Calculated properties

Ga₂Al₂N₃As (Pm), C substituting for N (site 2 of 3), 16.7% C substitution / DFT-PBEsol / DOS within ~0.4 eV of EF: 0.035 states/eV per atom